Calculated properties

We ran r2SCAN+rVV10 on amorphous (In₂O₃)₀.₇₃₉(SiO₂)₀.₂₆₁ (remark: a learned potential made the glass) and found that its electronic dielectric constant is 4.04 and its static dielectric constant is 14.2.